Calculated properties

| Formula | Space group | Theory | Result |
|---|---|---|---|
| Ir1 Ni2 Rh3 | P4/mmm | r2SCAN | largest local spin moment inside an integration sphere 0.98 Bohr magnetons |
| FeC4O4·2H2O | R-3 | r²SCAN+U+rVV10 | m_e* in the ab plane 6.6 m₀; electron effective mass along the c axis 4.7 m₀ |
| Tl2UGeSe4 | P2/m | r²SCAN+rVV10 | ΔE_f -0.8 eV per atom |
| layered α-lithium aluminum oxide | - | GW (G₀W₀@r²SCAN) | calculated minimum direct band gap 10.21 eV; quasi-particle pole strength at the valence band top 0.82; Z factor at the conduction band edge 0.86 |